Calculated properties

crystal & symmetry & case & theory & remark & average electron effective mass [mₑ] & observed \\
\hline
In$_{2}$NCl & - & freestanding sheet & GLLB-SC & - & 0.17 & - \\
hexagonal GaN & - & uniaxial [11-20] strain of +0.5% & PBE & - & 0.15 & unstrained GaN (P63mc): electron mass = 0.2 m_e \\
MgB$_{2}$Br$_{8}$ & #164 & - & PBE+D3(BJ) & - & 0.58 & - \\
SiWO$_{5}$ & #6 & - & PBE & doubtful & 2.35 & - \\
Cs$_{2}$MnF$_{6}$ & #225 & - & PBEsol & doubtful & 8.33 & - \\
SiCO$_{4}$ & #20 & uniaxial [001] strain of -1.2% & PBEsol & - & 0.57 & - \\
ordered Ga$_{0.75}$Al$_{0.25}$P & #38 & external pressure of 3 GPa & LDA & doubtful & 0.42 & - \\
CrF$_{2}$ & #14 & +2.25% strain along the [100] axis, no transverse cell relaxation & PBEsol & - & 2.53 & - \\
GaB$_{2}$N$_{2}$P & #156 & external pressure of 12 GPa & GLLB-SC & - & 0.44 & - \\
InGaO$_{3}$ & #161 & - & PBE+D3 & - & 0.18 & - \\
27R-SiC & - & +2% equibiaxial strain in (0001) & GFN1-xTB (tight binding) & - & 0.60 & unstrained SiC (α, P63mc): electron mass = 0.6 m_e (averaged effective mass) \\
GeCS$_{4}$ & #82 & - & WC & - & 0.79 & - \\